Crystal	Symmetry	Case	experiment	Theory	Remark	Result
bismuth monoiodide	F-43m, no. 216	-	-	r²SCAN+D3(BJ)	-	density 5.389 g/cm³; mean distance to the nearest neighbour 3.227 Å; lattice constant a 7.453 Å; shortest distance from Bi to another atom 3.227 Å
antifluorite potassium selenide	-	+3% isotropic strain within the (001) plane	-	HSE06@PBE	-	calculated smallest direct gap 2.988 eV
Heusler TiNi2Al	-	-	-	PET-OMat-S (machine-learned potential)	without LO-TO splitting	highest zone-center phonon frequency 317 cm-1
spinel cadmium aluminate	Fd-3m, no. 227	-	-	r2SCAN	doubtful	hole mass (harmonic mean over directions) 0.786 m_e
ferroelectric sodium nitrite	-	uniaxial [010] strain of +0.8%	unstrained NaNO2 (Imm2): optical gap = 3.14 eV (293 K)	GW (G₀W₀@PBE)	-	calculated smallest direct gap 6.793 eV
InC	Fm-3m	-	-	PBEsol	-	density of states within about 0.2 eV of the Fermi level 0.507 states/eV per atom; mean Fermi velocity 7.950 10⁵ m/s
Mn1 Pt1 Te2	P-3m1, no. 164	-	-	LDA	-	net magnetic moment 0.00 μB/atom
Li1 Mg1 P1	P-62m, no. 189	-	-	PET-OMat-S (machine-learned potential)	-	shear modulus (Hill average) 43.15 GPa; Young's modulus (Hill average) 104.2 GPa; elastic constant C11 120.9 GPa; elastic constant C12 28.58 GPa; elastic constant C13 22.14 GPa; elastic constant C33 147.0 GPa
6H-SiC	P63mc	started as P63mc (form 2)	electronic permittivity = 6.52 (6H)	r2SCAN	-	lowest optical phonon at the zone centre (negative if imaginary) 147.4 cm⁻¹; mean electronic relative permittivity 6.607
N3 P1 Ti1	Amm2, no. 38	-	-	PBEsol	-	bulk modulus 184 GPa
ordered InTe0.5Se0.5	R3m, no. 160	-	-	PET-OMat-S+D3(BJ) (machine-learned potential)	-	lowest optical phonon at the zone centre (negative if imaginary) 33.38 cm⁻¹
Mo1 S1 Se1	-	2D slab, biaxial in-plane strain ε = -1%	-	PBEsol	-	calculated band gap 1.62 eV
Mg2ZnS3	P-3m1	-	-	B3LYP	-	calculated band gap 3.03 eV
delafossite copper indium oxide	-	+1% isotropic strain within the (10-10) plane	-	r2SCAN	-	mean electron effective mass 0.48 m_e
AlSb	P-6m2	-	-	rSCAN	-	density of states within about 0.2 eV of the Fermi level 0.497 states/eV per atom
C2 Cr1 Ta1	P4/mmm, no. 123	-	-	MACE-MPA-0 (machine-learned potential)	-	shear modulus (Hill average) 152.5 GPa; Young's modulus (Hill average) 389.2 GPa; elastic constant C11 497.8 GPa; elastic constant C12 227.2 GPa; elastic constant C13 153.3 GPa; elastic constant C33 549.3 GPa